## low-density a-InGaZnO4 (ρ = 4.75 g/cm³), H atom (neighbours Ga at 1.53 Å (which has 3 O); nearest O at 2.86 and 2.91 Å) at interstitial H (charge -1; as H on metal; nearest metals Ga at 1.5 Å, Ga at 3.2 Å and In at 4.0 Å)
DFT (r2SCAN) results
remark: such values missed their lab check, which had only other elements; a learned potential made the glass; usually not the lowest form at this charge
²H NMR quadrupolar coupling parameter C_Q: 0.082 MHz
EFG asymmetry parameter η: 0.01